Relaxed structures from a DFT study of gaseous Nb(CF3)Cl4; name: tetrachloro(trifluoromethyl)niobium

They can include metastable forms and fragments. An ion may have rearranged or come apart. Learned potentials proposed many of the starting structures.

The neutral form of Nb(CF3)Cl4 (1 C, 4 Cl, 3 F and 1 Nb atoms, singlet), relaxed in ωB97X-D3(BJ):
9
pbc="F F F"
Nb -0.334 0.205 -0.891
F 1.371 0.538 1.204
C 0.334 -0.365 1.177
F -0.453 -0.108 2.226
F 0.848 -1.579 1.395
Cl -2.057 -0.741 -1.963
Cl -1.611 1.655 0.314
Cl 1.164 -1.423 -1.429
Cl 0.739 1.818 -2.033

The cation of Nb(CF3)Cl4 (1 C, 4 Cl, 3 F and 1 Nb atoms, charge +1, doublet), relaxed in ωB97X-D3(BJ):
9
pbc="F F F"
Nb -0.415 -0.407 1.243
F 0.816 -0.619 -2.075
C 0.48 0.471 -1.44
F -0.546 1.078 -1.974
F 1.49 1.269 -1.221
Cl -1.801 -1.401 -0.144
Cl 1.66 -1.115 1.093
Cl -0.615 1.781 1.287
Cl -1.069 -1.056 3.231

The anion of Nb(CF3)Cl4 (1 C, 4 Cl, 3 F and 1 Nb atoms, charge -1, doublet), relaxed in ωB97X-D3(BJ):
9
pbc="F F F"
Nb 0.052 0.505 -0.853
F 0.87 -0.283 2.067
C -0.071 -0.633 1.128
F -1.269 -0.519 1.793
F 0.098 -1.988 0.97
Cl -1.622 -0.873 -1.639
Cl -0.302 2.324 0.523
Cl 2.109 -0.479 -1.194
Cl 0.136 1.947 -2.794

The neutral form of Nb(CF3)Cl3 (1 C, 3 Cl, 3 F and 1 Nb atoms, doublet), relaxed in ωB97X-D3(BJ):
8
pbc="F F F"
Nb -0.564 0.724 0.586
F 1.76 -0.32 -0.697
C 0.482 -0.775 -0.596
F 0.012 -0.932 -1.852
F 0.539 -2.004 -0.041
Cl -2.629 -0.159 0.616
Cl -0.208 2.658 -0.535
Cl 0.608 0.808 2.521

The cation of Nb(CF3)Cl3 (1 C, 3 Cl, 3 F and 1 Nb atoms, charge +1, singlet), relaxed in ωB97X-D3(BJ):
8
pbc="F F F"
Nb -0.348 0.661 0.544
F 1.487 0.015 -0.332
C 0.328 -0.927 -0.724
F 0.244 -0.888 -2.014
F 0.646 -2.102 -0.288
Cl -2.458 0.066 0.608
Cl -0.293 2.64 -0.397
Cl 0.394 0.534 2.603

The anion of Nb(CF3)Cl3 (1 C, 3 Cl, 3 F and 1 Nb atoms, charge -1, triplet), relaxed in ωB97X-D3(BJ):
8
pbc="F F F"
Nb -0.54 0.753 0.592
F 1.881 -0.482 -0.779
C 0.544 -0.757 -0.595
F 0.053 -0.927 -1.871
F 0.53 -2.025 -0.055
Cl -2.757 -0.061 0.681
Cl -0.281 2.746 -0.65
Cl 0.57 0.753 2.677
